Within PET-OMat-S (machine-learned potential), TiTlCsF6 (No. 156) (-3% [11-20] uniaxial strain) is found to have a strain energy E_s of 1.283 meV atom⁻¹ and a uniaxial stress (+ tensile, − compressive) of -0.687 GPa.
zinc-blende iron mononitride (+1.6% [110] uniaxial strain) was studied in PET-OMat-S (machine-learned potential), where its strain energy E_s equals 1.160 meV atom⁻¹ and its uniaxial stress (+ tensile, − compressive) equals 2.664 GPa.
Within GGA-PBEsol, Pb2HfTiO6 (Pmm2) (-0.5% biaxial strain in the (001) plane) is found to have a strain energy E_s of 0.437 meV atom⁻¹ and an average in-plane stress (σ_xx + σ_yy)/2 (tensile > 0) of -1.029 GPa.
ordered Zr0.5Ti0.5O2 (No. 4) (-3% [010] uniaxial strain) was studied in PET-OMat-S (machine-learned potential), where its strain energy E_s equals 7.711 meV atom⁻¹ and its uniaxial stress (+ tensile, − compressive) equals -7.461 GPa.
Within GFN1-xTB (tight binding), ordered Ge0.625Si0.375 (No. 160) (+3% (0001) biaxial strain, out-of-plane dimension fixed) is found to have a strain energy E_s of 20.84 meV atom⁻¹ and an average in-plane stress (σ_xx + σ_yy)/2 (tensile > 0) of 4.302 GPa.
AlSc2N3 (No. 71) (-3% (001) biaxial strain) was studied in LDA, where its strain energy E_s equals 31.75 meV atom⁻¹ and its average in-plane stress (σ_xx + σ_yy)/2 (tensile > 0) equals -17.59 GPa.
GaAl5P6 (No. 157) (+1.6% (0001) biaxial strain) was studied in GGA-PBEsol, where its strain energy E_s equals 6.044 meV atom⁻¹ and its average in-plane stress (σ_xx + σ_yy)/2 (tensile > 0) equals 2.890 GPa.
Within PET-MAD-S 1.6 (machine-learned potential), AgIr8La3 (No. 160) (+1.5% (0001) biaxial strain) is found to have a strain energy E_s of 6.849 meV atom⁻¹ and an average in-plane stress (σ_xx + σ_yy)/2 (tensile > 0) of 3.830 GPa.